DFT results

* reactant complex of the gas-phase abstraction Pt(CH3)2(cod) + OH → Pt(cyclo[CH2CH2CHCHCH2CHCHCH])(CH3)2 + H2O, doublet; cod: 1,5-cyclooctadiene: PW6B95-D3(BJ)//ωB97X-D3(BJ) (remark: not checked against measurements) relative enthalpy at 298 K (vs. separated reactants) -80.9 kJ/mol
* Ru(0001), with a quarter layer of O in hcp hollows (2×2), surface Ru atom (bonded to 9 Ru, and to S of the adsorbate; 1.2 Å below the adsorbate-free surface's top heavy atom) beside intact adsorbed H2S, coverage 0.99 per nm²: r²SCAN ΔSCF on r²SCAN+rVV10 geometries Fermi-referenced Ru 3d5/2 XPS binding energy calibrated to a single measured peak 279.64 eV, Ru 3d5/2 BE shift from the substrate signal -0.35 eV, Ru 3d5/2 CLS in the initial-state approximation, relative to the substrate peak -0.37 eV, final-state term of ΔE_B(Ru 3d5/2) relative to the substrate peak 0.02 eV
* Pca2₁ ZrO₂ with 3.12% Sr on cation sites, compensated by vacancies on 1.56% of O sites, (111) film at -1% biaxial strain, one quasi-random Zr31SrO63 cell: r²SCAN+rVV10 effective coordination number of strontium 6.3, d_mean(Sr), bond length 2.437 angstrom, effective coordination number of zirconium 6.7, d_mean(Zr), bond length 2.137 angstrom, effective coordination number of oxygen 3.4, d_mean(O), bond length 2.138 angstrom
* quartz (SiO₂) [P3₂21], Na–C complex (Naᵢ–C_O), charge -1, C1 symmetry, atom: the defect's C, with 3 Si as neighbours: DFT-r2SCAN single-atom spring constant k_max along the stiffest direction with all other atoms clamped 48.2 eV/Å², second-largest eigenvalue of the single-atom Hessian (all other atoms frozen) 41.2 eV/Å², on-site IFC (softest axis, other atoms fixed) 6.92 eV/Å²